Computed values

| crystal | case | theory | remark | calculated mean energy of the minority-spin In p level in the gap (above the valence band edge) [eV] | calculated bottom of the minority-spin In p level in the gap (above the valence band edge) [eV] | calculated top of the minority-spin In p level in the gap (above the valence band edge) [eV] | filling of the minority-spin In p level in the gap [%] | share on In of the minority-spin In p level in the gap [%] |
|---|---|---|---|---|---|---|---|---|
| 4H-SiC (P63mc) with In on 2.78% of the C sites (1.3×10²¹ cm⁻³) | periodic array of neutral dopants, site beside 4 Si (hexagonal), at the undoped r2SCAN lattice, site symmetry 3m, no spin-orbit coupling | TASK on r²SCAN geometries | not checked against measurements; another form is close in energy, and other methods may prefer it | 1.76 | 1.24 | 2.51 | 72 | 32 |